Simulation summary

compound	space group	case	functional	remark	result	lab value
TiWAl2Sn2	Cc	-	PET-OMAD-S (machine-learned potential)	-	isotropic shear modulus μ (Hill approximation) 45.50 GPa; VRH Young's modulus 116.8 GPa; frequency of the highest optical mode at Γ in the computed cell 328.0 cm⁻¹; Poisson's ratio (Hill) 0.284; vL (polycrystal) 4.512 km/s; isotropic aggregate VS 2.478 km/s	-
2H ε-GaSe	-	freestanding sheet, 3 layers thick	PBE+D3(BJ)	-	CBM depth below vacuum 4.1 eV	GaSe (phase not stated): electron affinity = 3.35 eV
Ga2AlAsSb2(010) surface	Imm2	slab thickness = 6.4 Å	WC	doubtful	workfunction 4.6 eV	-
ThPd2Si2	-	film, in (100) orientation,, ~10 Å thick, outermost Pd replaced by Fe	LDA	doubtful	electronic density of states near the Fermi level (within about 0.2 eV) 0.789 states/eV per atom	-
Ag3CuAu2In2	Pmm2	-	LDA	-	electronic density of states near the Fermi level (within about 0.4 eV) 0.272 states/eV per atom	-
ordered In0.5Al0.5BP2	R3m	V_In^0, 32-site supercell	GGA-PBE	-	electronic density of states near the Fermi level (within about 0.4 eV) 0.156 states/eV per atom	-
ordered Ga0.75Al0.25As0.5Sb0.5	Pmm2	V_As^0 (next to 2 Al and 2 Ga), 32 atoms per supercell, pure elements as reference	PBE+D3(BJ)	doubtful: it includes the strain energy of another functional's geometry	formation energy 3.2 eV	-
β-TiCl3	P63/mcm	Zr substituting for Ti, 25% Zr	LDA	doubtful: the k-mesh, or the interpolation on it, may be too coarse	spin polarisation of the electronic states near the Fermi level 29.78 %; total magnetization of the cell 0.582 μ_B; maximum local spin moment 0.194 μ_B	-
normal spinel Mg2SnO4	-	-	r²SCAN+D3(BJ)-ATM	-	vL (polycrystal) 7.255 km/s; isotropic aggregate VS 3.855 km/s; θD^el 573.7 K	longitudinal speed of sound = 6.83 km/s (spinel, polycrystal), transverse speed of sound = 3.91 km/s (spinel, polycrystal)
ordered Si0.75Ge0.25O2	C2	-	GGA-PBEsol	-	heat of formation -2.6 eV atom⁻¹	-
SnPtS2Se2	P2/m	freestanding sheet, 1L	r²SCAN+rVV10	-	hole effective mass mh* harmonically averaged over directions 0.513 m_0	-
MgO	F-43m	-	GGA-PBEsol	-	bulk modulus 120 GPa	MgO (phase not stated): bulk modulus = 164.58 GPa (single crystal, 77.35 K, adiabatic, ultrasonic)
PdAu3(100) surface	C2/m	slab thickness = 4.7 Å	PET-MAD-S 1.6 (machine-learned potential)	-	surface formation energy 1.1 J/m^2	-
MgHfTiO5	C2/m	(100) surface, 10.0 Å film	GGA-PBEsol	-	valence band maximum below the vacuum level 7.3 eV	-
rock-salt HfN	Fm-3m	-	GGA-PBEsol	-	electronic density of states near the Fermi level (within about 0.2 eV) 0.312 states/eV per atom; avg. Fermi velocity vF 10.68 10⁵ m/s	-
FePd2Co3Ni3	P31m	-	GGA-PBEsol	-	magnetic moment per atom 1.2 Bohr magnetons per atom	-
Ga5AlSbP5	Cm	-	GGA-PBE	doubtful: the gap is so narrow that the bands may be inverted	hole effective mass mh* harmonically averaged over directions 0.178 m_0	-
α-PbO2-type GeO2	Pbcn	-	HSE06@PBE	-	calculated smallest valence-to-conduction band gap at the same k-point 3.191 eV	GeO2 (rutile, P42/mnm): band gap = 4.68 eV
In3P2As	P3m1	V_As^0, 24-site supercell	GGA-PBEsol	doubtful: the moment doesn't fit the electron count, so bands are partly filled on this k-mesh	total magnetization of the cell 0.555 μ_B; maximum local spin moment 0.035 μ_B	-
Zr4TaC5	I4/mmm	-	SevenNet-l3i5 (machine-learned potential)	-	lowest zone-center optical phonon frequency (negative if imaginary) 93.48 cm⁻¹	-
Zr4O4Te3S	R3	-	GGA-PBE	-	bulk modulus 111 GPa	-
ordered GaP0.6As0.2Sb0.2	Cm	V_P^0 (site 2 of 3), 30 atoms per supercell, pure elements as reference	LDA	doubtful: it includes the strain energy of another functional's geometry	formation energy 3.4 eV	-
matlockite (PbFCl)	-	I_Cl, site fraction 1/8	r²SCAN	-	length of lattice vector a 4.123 Å; lattice parameter c 7.489 Å; mean dopant-site bond length (CN = 13) 3.446 Å; per-atom volume change ΔV/V0 4.171 %	-
rock-salt PbSe	Fm-3m	(110) surface, 13.2 Å film	HSE	-	CBM depth below vacuum 3.6 eV	PbSe (Fm-3m): electron affinity = 4.2 eV